Computed values

formula; space group; case; theory; substitution energy [eV]
AgCu2Al5; Cm; Ge-for-Al substitution (GeAl) (next to 3 Ag, 5 Al and 5 Cu), 1 in every 15 substituted; PET-OMAD-S (machine-learned potential); 0.5